Ge1 Sb2 Se1 Te3 in R3m by rev-vdW-DF2 -> unit cell dimension a 4.218 Å, c-axis lattice parameter 40.74 Å, ρ 6.172 g/cc, average nearest-neighbor distance ⟨dNN⟩ 2.955 Å, mean interlayer distance 13.58 Å
beta-Si3N4, (0001) facet, film 4.4 angstroms in thickness by DFT-PBE -> CBM depth below vacuum 4.52 eV; vs expt.: Si3N4 (amorphous): electron affinity 2.1 eV
MgCdSe2 in P63mc, (10-10) surface, 7.5 Å film by HSE06@PBE -> theoretical band-gap energy 2.24 eV
Mo1 Si4 W1 in C2/m, neutral vacant silicon site (next to 3 Mo, 5 Si and 2 W), 36-atom supercell, elemental reference states by DFT-PBEsol -> E_form 3.01 eV
Al6 Mo1 Ti1 in C2/m by r2SCAN+D3(BJ)-ATM -> N(E) within ~0.2 eV of EF 0.203 states/eV per atom
Br1 I1 Nb1 O1 in C2 by DFT-PBE -> CBM effective mass 0.82 m_0
Ge1 Mo1 Si1 in I4mm by DFT-r2SCAN -> N(E) within ~0.2 eV of EF 0.083 states/eV per atom, shear modulus (VRH average) 172.6 GPa, isotropic Young's modulus in the Voigt–Reuss–Hill (VRH) scheme 400.1 GPa, C11 381.2 GPa, C12 103.5 GPa, C13 87.03 GPa
wurtzite CuCl in P63mc, (11-20) surface, 9.3 Å film by PBE+D3(BJ) (remark: doubtful: it includes the strain energy of another functional's geometry) -> surface energy per unit area 0.20 J m⁻²
O5 Sc2 Sn1 in Cmcm, (001) facet, film 15.7 angstroms in thickness by DFT-PBEsol -> CBM depth below vacuum 1.97 eV
N5 Sc3 Y2 in I4/mmm, oxygen-on-nitrogen substitution (next to 6 Sc), 20% O substitution by DFT-PBEsol (remark: doubtful) -> net spin magnetic moment per cell 0.083 μB, maximum local spin moment 0.049 μB
As2 Cd1 Rb1 Y1 in Cmc2_1, (010) facet, film 15.0 angstroms in thickness by DFT-PBE -> theoretical band-gap energy 0.36 eV
Al3 B8 Mg1 in Pmmm, neutral magnesium antisite on the aluminum site (site 2 of 2), 48-atom supercell, elemental reference states by DFT-PBE (remark: doubtful: it includes the strain energy of another functional's geometry) -> E_form -0.47 eV
LiF in Fm-3m, (110) surface, 9.9 Å film by HSE06@PBE -> theoretical Eg^dir 8.070 eV; vs expt.: bulk LiF (Fm-3m): band gap 13.6 eV (direct)
orthorhombic InS in Pnnm, (001) surface, 3.9 Å film by DFT-PBE -> surface energy per unit area 0.21 J m⁻²
BaSrF4 in R-3m by DFT-PBE -> CBM effective mass 0.50 m_0
YAgSb2 in P4/nmm, (100) surface, 4.3 Å film by DFT-PBEsol -> average nearest-neighbor distance ⟨dNN⟩ 2.898 Å, slab thickness between the outermost nuclei 3.965 Å, shortest interatomic distance d_min 2.804 Å